Computed values

| formula | case | functional | remark | electronic (clamped-ion) part of the piezoelectric coefficient e33 [C/m2] | relaxed-ion minus clamped-ion piezoelectric constant e33 [C/m2] | unrelaxed-ion elastic constant C33 [GPa] |
|---|---|---|---|---|---|---|
| wurtzite GaN with Gd on 8.33% of the cation sites | (0001) film at -2% biaxial strain, one quasi-random Ga44Gd4N48 cell, single domain | r²SCAN+rVV10 | - | -0.97 | 1.67 | 452 |
| polar o-HfO2 with 18.8% of the cations replaced by Al and 4.69% of the O sites left vacant as compensation | fully relaxed, one Hf26Al6O61 special quasirandom structure (SQS), single-domain, x_1 along the long axis and x_3 along P, with P referenced to fluorite | r²SCAN+rVV10 | the polar phase is strongly distorted | 0.39 | -2.61 | 449 |
| wurtzite GaN with 8.33% Be and 8.33% Zr on the cation sublattice | zero stress, one Ga40Be4Zr4N48 special quasirandom structure (SQS), single-domain | r²SCAN+rVV10 | - | -0.91 | 1.96 | 439 |
| carbon-doped Hf0.5Zr0.5O2 in the polar Pca2_1 phase, C on 3.12% of cation sites | fully relaxed, one Zr16Hf15CO64 special quasirandom structure (SQS), single-domain, x_1 along the long axis and x_3 along P, with P referenced to fluorite | r²SCAN+rVV10 | - | 0.60 | -1.77 | 447 |
| AlN (wurtzite, compensated vacancies, cation sites 2.08% vacant, N sites 2.08% vacant) | Al47N47 supercell, cell relaxed to zero stress, no domain walls | r²SCAN+rVV10 | - | -0.38 | 1.95 | 446 |
| polar o-HfO2 with 12.5% of the cations replaced by Al and 3.12% of the O sites left vacant as compensation | fully relaxed, one Hf28Al4O62 special quasirandom structure (SQS), single-domain, x_1 along the long axis and x_3 along P, with P referenced to fluorite | r²SCAN+rVV10 | a more distorted form of the stress-free polar phase is lower | 0.48 | -2.92 | 450 |
| polar o-Hf0.75Zr0.25O2 with 6.25% of the cations replaced by Sr and 3.12% of the O sites left vacant as compensation | fully relaxed, one Hf23Zr7Sr2O62 special quasirandom structure (SQS), single-domain, x_1 along the long axis and x_3 along P, with P referenced to fluorite | r²SCAN+rVV10 | - | 0.53 | -1.99 | 419 |
| wurtzite AlN in which Be replaces 12.5% of the cations and 4.17% of the N sites are left vacant for charge compensation | zero stress, one Al42Be6N46 special quasirandom structure (SQS), single-domain | r²SCAN+rVV10 | - | -0.38 | 1.82 | 446 |